ZrAgZn11 (C2/m) was studied in DFT (r2SCAN), where its worst-axis ρ_0λ equals 25.7 ×10⁻¹⁶ Ω m². Ca3Mn2Ir2O12 (P1) was studied in r2SCAN+U, where its worst-axis ρ_0λ equals 60.0 ×10⁻¹⁶ Ω m² and its current spin polarization equals 100 %.